First-principles data

[r2SCAN] Y8As3PSe4 (space group R-3m, No. 166) (remark: metallic, and in good metals electrons carry most of the heat): B/G ratio = 1.53, longitudinal speed of sound = 5.27 km/s, transverse sound velocity = 3.12 km/s, mean acoustic wave velocity = 3.45 km/s, θD = 355 K, κph,min = 0.77 W m-1 K-1
[r2SCAN+U+rVV10] FeGe2F6 (space group C2/c, No. 15): B/G ratio = 1.76, longitudinal speed of sound = 3.19 km/s, transverse sound velocity = 1.81 km/s, mean acoustic wave velocity = 2.01 km/s, θD = 247 K, κph,min = 0.64 W m-1 K-1